Calculated properties

formula  symmetry  case  functional  remark  result
Ga1 Lu1 Sn1  Imma  at 1.5 GPa  DFT (PBE)  -  density of states within about 0.2 eV of the Fermi level 0.501 states/eV per atom
Au2 Ba1 Se2  I4/mmm  -  DFT-LDA  doubtful  density of states within about 0.2 eV of the Fermi level 0.063 states/eV per atom
elemental manganese  Fm-3m  -  WC  -  density of states within about 0.2 eV of the Fermi level 1.430 states/eV per atom; mean Fermi velocity 4.136 10⁵ m/s
Mo1 Ru1  P-6m2  under biaxial strain of -0.8% in the (0001) plane  TPSS  -  density of states within about 0.2 eV of the Fermi level 0.843 states/eV per atom; mean Fermi velocity 5.387 10⁵ m/s
LiAg2Al  Fm-3m  -  DFT (PBEsol)  -  density of states within about 0.2 eV of the Fermi level 0.268 states/eV per atom; mean Fermi velocity 12.22 10⁵ m/s; Drude plasma energy (mean over directions) 8.417 eV; resistivity times mean free path, ρλ (mean over directions) 8.654 10⁻¹⁶ Ω m²
dhcp palladium  P6$_3$/mmc  under biaxial strain of +3% in the (0001) plane  DFT (PBE)  -  density of states within about 0.2 eV of the Fermi level 2.324 states/eV per atom; energy relative to the unstrained cell 19.20 meV/atom; mean in-plane stress, positive in tension 6.183 GPa
Si4 Ta1 Zr1  F222  uniaxial strain ε = +3% along [001]  DFT (PBE)  -  density of states within about 0.2 eV of the Fermi level 0.255 states/eV per atom; energy relative to the unstrained cell 14.18 meV/atom; uniaxial stress, positive in tension 9.359 GPa
Pb3 Si5  Pmm2  -  r²SCAN+rVV10  -  density of states within about 0.2 eV of the Fermi level 0.207 states/eV per atom
Ta3W3N4  P4mm  +1.5% uniaxial strain along [001]  optB88-vdW  -  density of states within about 0.2 eV of the Fermi level 0.280 states/eV per atom; energy relative to the unstrained cell 3.301 meV/atom; uniaxial stress, positive in tension 6.041 GPa
CrFeCuIn  P4mm  at 2 GPa  DFT (PBE)  not the ground state  density of states within about 0.2 eV of the Fermi level 0.861 states/eV per atom; mean Fermi velocity 2.055 10⁵ m/s; spin polarisation near the Fermi level -38.51 %; largest spin moment on one atom 2.957 μB
Li4Na2HgPb  P4/mmm  +0.8% biaxial strain in the (001) plane  WC  -  density of states within about 0.2 eV of the Fermi level 0.421 states/eV per atom
Co3 Mn2 Ni3  P-4m2  uniaxial strain ε = +2% along [001]  DFT (PBE)  -  density of states within about 0.2 eV of the Fermi level 1.423 states/eV per atom; spin polarisation near the Fermi level 5.92 %; largest spin moment on one atom 2.940 μB; energy relative to the unstrained cell 1.879 meV/atom; uniaxial stress, positive in tension 2.454 GPa
C1 Hf1 N1 Zr1  P4/mmm  -  DFT (PBEsol)  -  density of states within about 0.2 eV of the Fermi level 0.235 states/eV per atom; mean Fermi velocity 8.510 10⁵ m/s
Pt1 Se4 Ti1  P2/m  at 8 GPa  DFT-LDA  doubtful  density of states within about 0.2 eV of the Fermi level 0.326 states/eV per atom
Co2 Si1 V1  Fm-3m  in the unit cell of Co$_2$FeSi  WC  -  density of states within about 0.2 eV of the Fermi level 1.004 states/eV per atom; mean Fermi velocity 1.924 10⁵ m/s; spin polarisation near the Fermi level 25.96 %; largest spin moment on one atom 0.980 μB
Cu3 Pt3 Sb1 Sn1  Pmm2  -  DFT (PBEsol)  -  density of states within about 0.2 eV of the Fermi level 0.460 states/eV per atom
Mo6 Ti1  Fmmm  under biaxial strain of -0.8% in the (010) plane  DFT (PBEsol)  -  density of states within about 0.2 eV of the Fermi level 0.714 states/eV per atom; energy relative to the unstrained cell 2.790 meV/atom; mean in-plane stress, positive in tension -3.355 GPa
Au2 Co1 Ni1 Sn4  C2/m  under biaxial strain of -4.5% in the (001) plane, other dimensions fixed  SCAN  -  density of states within about 0.2 eV of the Fermi level 0.381 states/eV per atom
C1 N2 Ta1 V2  Amm2  under biaxial strain of -1.6% in the (001) plane  DFT-LDA  -  density of states within about 0.2 eV of the Fermi level 0.579 states/eV per atom
Ge1 In1 Sc1  F-43m  in the unit cell of ScAuGe  vdW-DF-cx  -  density of states within about 0.2 eV of the Fermi level 0.754 states/eV per atom; mean Fermi velocity 4.699 10⁵ m/s
famatinite-type Cu$_3$SbSe$_4$  -  under biaxial strain of +1% in the (001) plane  DFT (PBEsol)  -  density of states within about 0.2 eV of the Fermi level 0.332 states/eV per atom; energy relative to the unstrained cell 0.899 meV/atom; mean in-plane stress, positive in tension 0.650 GPa
As1 Ga1 In4 Sb4  R-3m  at 2 GPa  DFT (PBEsol)  doubtful  density of states within about 0.2 eV of the Fermi level 0.564 states/eV per atom
Ba1 Mo1 S3  P6$_3$/mmc  -  DFT (PBEsol)  -  density of states within about 0.2 eV of the Fermi level 0.416 states/eV per atom; spin polarisation near the Fermi level 66.39 %; largest spin moment on one atom 1.023 μB
S1 Se3 Ti1 W1  P3m1  -  r²SCAN+rVV10  -  density of states within about 0.2 eV of the Fermi level 0.139 states/eV per atom
Pb1 Te2 Zn1  R-3m  in the unit cell of PbCdTe$_2$  rSCAN  doubtful  density of states within about 0.2 eV of the Fermi level 0.086 states/eV per atom
face-centered cubic elemental tantalum  -  -  DFT (PBEsol)  -  density of states within about 0.2 eV of the Fermi level 1.197 states/eV per atom; mean Fermi velocity 5.743 10⁵ m/s
hexagonal rhenium diboride  -  uniaxial strain ε = -2% along [1-100]  DFT (PBEsol)  -  density of states within about 0.2 eV of the Fermi level 0.215 states/eV per atom; energy relative to the unstrained cell 7.480 meV/atom; uniaxial stress, positive in tension -13.12 GPa
In1 Sb1 Te3  P-1  -  DFT-LDA  -  density of states within about 0.2 eV of the Fermi level 0.294 states/eV per atom
YPtZn  I4mm  +1.5% shear strain between [001] and [100]  DFT (PBE)  -  density of states within about 0.2 eV of the Fermi level 0.444 states/eV per atom; mean Fermi velocity 5.246 10⁵ m/s; energy relative to the unstrained cell 0.252 meV/atom; shear stress 0.386 GPa
Se1 Te1 Ti1  -  2D form  DFT (PBE)  -  density of states within about 0.2 eV of the Fermi level 0.424 states/eV per atom
WP2  C2/m  -  DFT (PBEsol)  -  density of states within about 0.2 eV of the Fermi level 0.275 states/eV per atom
tetragonal molybdenum(IV) oxide  -  -  DFT (PBEsol)  -  density of states within about 0.2 eV of the Fermi level 0.535 states/eV per atom; spin polarisation near the Fermi level 36.51 %; largest spin moment on one atom 1.665 μB